DFT results

Task: estimate the PBEsol result for NiPdCoMn (Pmm2).
Answer: volume 12.2 Å³/atom

Q: What does PBEsol give for Cd5S2SeTe2 (R3m)?
A: The volume is 29.1 Å³/atom.

Q: What does PET-OMat-S (machine-learned potential) give for AlYIn2N4 (P3m1)?
A: The volume is 15.3 Å³/atom.

Q: What does SevenNet-0+D3(BJ) (machine-learned potential) give for GaIn4P5 (R3m)?
A: The volume is 24.4 Å³/atom.

Q: What does PET-OMat-S (machine-learned potential) give for NaAsH6 (R-3m)?
A: The volume is 9.7 Å³/atom.

Q: What does PBEsol give for PdMnTe2 (P-3m1)?
A: The volume is 21.2 Å³/atom.

Q: What does r2SCAN give for Al2Si2O7 (C2/c)?
A: The volume is 10.5 Å³/atom.

Q: What does PBE give for L12 Ag3Au (Pm-3m)?
A: The volume is 17.8 Å³/atom.